Calculations on a neutral Hf atom interacting with a neutral Ta atom in vacuum (lowest electronic state identified) with scalar-relativistic r2SCAN yield a highest occupied molecular orbital energy at a separation of 0.9 Å of -4.68 eV, a highest occupied molecular orbital energy at a separation of 1 Å of -4.22 eV, a highest occupied molecular orbital energy at a separation of 1.1 Å of -4.00 eV, a highest occupied molecular orbital energy at a separation of 1.2 Å of -3.95 eV, a highest occupied molecular orbital energy at a separation of 1.3 Å of -3.92 eV and a highest occupied molecular orbital energy at a separation of 1.4 Å of -3.41 eV.